First-principles data

Cd3SeS2 (Imm2), (100) surface, 10.4 Å film | PBEsol | computed minimum direct band gap 1.433 eV
Na4MgTe2Cl2 (I4/mmm), (100) surface, 5.9 Å film | PBE | computed minimum direct band gap 2.185 eV